First-principles data

CH3I* → CH3* + I* on Al/Sc-terminated Al3Sc(111) by rev-vdW-DF2 (remark: this method missed its lab check) => activation barrier from the adsorbed reactant 0.65 eV, energy of the transition state relative to the gas-phase reactant -0.13 eV